Calculated properties

formula & symmetry & case & theory & XPS binding energy referenced to EF [eV] \\
\hline
rock-salt scandium arsenide & Fm-3m & As 3d5/2 core electrons & HSE06 & 39.60 \\
antiperovskite Sr3SnO & Pm-3m & O 1s core level & HSE06 & 529.30 \\